Computed values

Task: estimate the DFT-PBEsol result for a (100)-oriented film of AlMo (about 8 Å thick, with Si for the outermost Al).
Answer: mean NN distance 2.579 Å, thickness excluding van der Waals radii 6.009 Å and distance from a substituent to the closest unsubstituted atom of the slab 2.568 Å

Q: What does DFT-r2SCAN give for a neutral missing In atom (v_In) in InScTe2 (R3m, No. 160) (28-atom cell, from the pure elements)?
A: The formation enthalpy is 0.17 eV.

Task: estimate the GAM result for Cu2O5Sr3 (Immm, No. 71).
Answer: average DOS within approximately ±0.2 eV of the Fermi level 0.243 states/eV per atom

Q: What does DFT-r2SCAN give for a neutral Pd vacancy (site 4 of 4) in Y2TaPd9 (P4/mmm) (24-atom cell, from the pure elements)?
A: The formation enthalpy is 2.21 eV.